We ran transition-state theory on ωB97M-V//r2SCAN+rVV10 on the reaction RuCpEt(CO)2 → Ru(C5H5)Et(CO)* + CO (RuCpEt(CO)2 = dicarbonyl(cyclopentadienyl)(ethyl)ruthenium) on amorphous Ta2O5 with 4.7×10¹⁴ OH/cm² (surface cell area 1.27 nm², p = 10 Pa) (remark: r2SCAN+rVV10 missed its lab check on sticking probabilities; one patch of a glass that a learned potential made; the saddle may be that of another motion; the slab has a lower form; with estimated vibrations) and found that its log10 of the net rate per site in s⁻¹, ignoring competing reactions (150 °C) is -9.3, its log10 of the net rate per site in s⁻¹, ignoring competing reactions (250 °C) is -7.9, its log10 of the net rate per site in s⁻¹, ignoring competing reactions (350 °C) is -6.9 and its log10 of the net rate per site in s⁻¹, ignoring competing reactions (450 °C) is -6.2.
When the reaction [C5H7O2]* + Hf(NEtMe)4 → NEtMe* + [C5H7O2]Hf(NEtMe)3 (Hf(NEtMe)4 = tetrakis(ethylmethylamido)hafnium) at a full inhibitor layer of acetylacetone (enol) (bound by Hacac + NH2* → C5H7O2* + NH3; 3.4 per nm²) on amorphous Si3N4 surface with 4.3 NH2 nm⁻² and 4.3 NH nm⁻² (surface cell area 1.16 nm², p = 10 Pa) is calculated with transition-state theory on HSE06-D3(BJ)//r2SCAN+rVV10 (remark: not checked against measurements; from a constrained structure, not a true saddle; its edge-sharing tetrahedra may be unusually reactive; one patch of a glass that a learned potential made; other bonds change too; the final products' energy is unknown; the slab has a lower form; with estimated vibrations), the log10 of the net rate per site in s⁻¹, ignoring competing reactions (150 °C) is -70.8, the log10 of the net rate per site in s⁻¹, ignoring competing reactions (250 °C) is -58.2 and the log10 of the net rate per site in s⁻¹, ignoring competing reactions (350 °C) is -49.7.
When the reaction HfI4 → HfI3* + I* at a full inhibitor layer of acetylacetone (enol) (bound by Hacac → C5H7O2* + ½ H2; 2.7 per nm²), less one molecule per cell, on bare W(110) (1.48 nm² cell, gas at 10 Pa) is calculated with transition-state theory on optB88-vdW//r2SCAN+rVV10 (remark: not checked against measurements; the product can fall back, so it assumes a further step that takes 1 s; with estimated vibrations), the log10 of the net rate per site in s⁻¹, ignoring competing reactions (150 °C) is -4.7, the log10 of the net rate per site in s⁻¹, ignoring competing reactions (250 °C) is -3.6 and the log10 of the net rate per site in s⁻¹, ignoring competing reactions (350 °C) is -2.9.
When the reaction O-H* + HfCp(NMe2)3 → O-Hf(NMe2)3* + CpH (HfCp(NMe2)3 = (cyclopentadienyl)tris(dimethylamido)hafnium) on amorphous SiO2 with 4.1×10¹⁴ OH/cm² (surface cell area 1.45 nm², p = 10 Pa) is calculated with transition-state theory on HSE06-D3(BJ)//r2SCAN+rVV10 (remark: r2SCAN+rVV10 missed its lab check on sticking probabilities; a lower path may exist; includes a surface proton's move; one patch of a glass that a learned potential made; the slab has a lower form; with estimated vibrations), the log10 of the net rate per site in s⁻¹, ignoring competing reactions (150 °C) is -9.4, the log10 of the net rate per site in s⁻¹, ignoring competing reactions (250 °C) is -8.5, the log10 of the net rate per site in s⁻¹, ignoring competing reactions (350 °C) is -8.0 and the log10 of the net rate per site in s⁻¹, ignoring competing reactions (450 °C) is -7.5.
We ran transition-state theory on r2SCAN+rVV10 on the reaction [C8H10N]* + Ru(EtCp)2 → EtCp* + [C8H10N]Ru(EtCp)* (Ru(EtCp)2 = bis(ethylcyclopentadienyl)ruthenium) at a full inhibitor layer of N,N-dimethylaniline (bound by PhNMe2 → C8H10N* + ½ H2; 2.2 per nm²) on clean TiN (100) facet (surface cell area 1.78 nm², p = 10 Pa) (remark: not checked against measurements; from a constrained structure, not a true saddle; its electronic state is in doubt; the final products' energy is unknown; with estimated vibrations) and found that its log10 of the net rate per site in s⁻¹, ignoring competing reactions (150 °C) is -75.3, its log10 of the net rate per site in s⁻¹, ignoring competing reactions (250 °C) is -61.1 and its log10 of the net rate per site in s⁻¹, ignoring competing reactions (350 °C) is -51.4.
We ran transition-state theory on rev-vdW-DF2//r2SCAN+rVV10 on the reaction Ru(PhEt)(Et-chd·H)* + H2 → RuH(PhEt)* + Et-chd·H2 on amorphous Al2O3 with 7.2 OH per nm², carrying the product of O-H* + Ru(PhEt)(Et-chd) → O-Ru(PhEt)(Et-chd·H)* (1.11 nm² cell, gas at 10 Pa) (remark: not checked against measurements; a higher saddle may lie on the way; a lower path may exist; its electronic state is in doubt; one patch of a glass that a learned potential made; the slab has a lower form; with estimated vibrations) and found that its log10 of the net rate per site in s⁻¹, ignoring competing reactions (150 °C) is -13.1, its log10 of the net rate per site in s⁻¹, ignoring competing reactions (250 °C) is -9.9, its log10 of the net rate per site in s⁻¹, ignoring competing reactions (350 °C) is -7.7 and its log10 of the net rate per site in s⁻¹, ignoring competing reactions (450 °C) is -6.0.
When the reaction Hf(MeCp)2Me(OMe) → Hf(MeCp)2(OMe)* + Me* (Hf(MeCp)2Me(OMe) = methoxo(methyl)bis(methylcyclopentadienyl)hafnium) at a full inhibitor layer of 3-hexyne (bound by hexyne → C6H9* + ½ H2; 3.2 per nm²), less one molecule per cell, on clean ruthenium (0001) surface (surface cell area 1.57 nm², p = 10 Pa) is calculated with transition-state theory on rev-vdW-DF2//r2SCAN+rVV10 (remark: not checked against measurements; a product has no bond to the surface, and might desorb; an unconfirmed saddle; the product can fall back, so it assumes a further step that takes 1 s; with estimated vibrations), the log10 of the net rate per site in s⁻¹, ignoring competing reactions (150 °C) is -19.4, the log10 of the net rate per site in s⁻¹, ignoring competing reactions (250 °C) is -19.0 and the log10 of the net rate per site in s⁻¹, ignoring competing reactions (350 °C) is -18.8.
We ran transition-state theory on rev-vdW-DF2//r2SCAN+rVV10 on the reaction iPrOH → OiPr* + H* (by O-H scission; iPrOH = isopropanol) on bare Mo(110) (1.12 nm² cell, gas at 10 Pa) (remark: this method missed its lab check on sticking probabilities) and found that its log10 of the net rate per site in s⁻¹, ignoring competing reactions (150 °C) is 4.5, its log10 of the net rate per site in s⁻¹, ignoring competing reactions (250 °C) is 4.5, its log10 of the net rate per site in s⁻¹, ignoring competing reactions (350 °C) is 4.4 and its log10 of the net rate per site in s⁻¹, ignoring competing reactions (450 °C) is 4.4.
We ran transition-state theory on rev-vdW-DF2//r2SCAN+rVV10 on the reaction O-H* + HfCpCl3 → O-HfCl3* + CpH (HfCpCl3 = trichloro(cyclopentadienyl)hafnium) at a full inhibitor layer of bis(dimethylamino)dimethylsilane (bound by SiMe2(NMe2)2 + H* → SiC4H12N* + C2H7N; 1.7 per nm²), less one molecule per cell, on amorphous HfO2 with 6.7×10¹⁴ OH/cm² (surface cell area 1.19 nm², p = 10 Pa) (remark: not checked against measurements; a higher saddle may lie on the way; an unconfirmed saddle; includes a rearrangement of the surface; one patch of a glass that a learned potential made; other bonds change too; with estimated vibrations) and found that its log10 of the net rate per site in s⁻¹, ignoring competing reactions (150 °C) is 2.7, its log10 of the net rate per site in s⁻¹, ignoring competing reactions (250 °C) is 1.6 and its log10 of the net rate per site in s⁻¹, ignoring competing reactions (350 °C) is 0.9.
We ran transition-state theory on r2SCAN+rVV10 on the reaction AlMe2(OiPr) → C5H12AlO* + H* (by C-H scission; AlMe2(OiPr) = isopropoxodimethylaluminium) at a full inhibitor layer of acetylacetone (enol) (bound by Hacac → C5H7O2* + ½ H2; 2.7 per nm²) on clean copper (111) surface (surface cell area 1.48 nm², p = 10 Pa) (remark: not checked against measurements; the inhibitors move aside, over an unknown barrier; with estimated vibrations) and found that its log10 of the net rate per site in s⁻¹, ignoring competing reactions (150 °C) is -11.5, its log10 of the net rate per site in s⁻¹, ignoring competing reactions (250 °C) is -8.1 and its log10 of the net rate per site in s⁻¹, ignoring competing reactions (350 °C) is -7.0.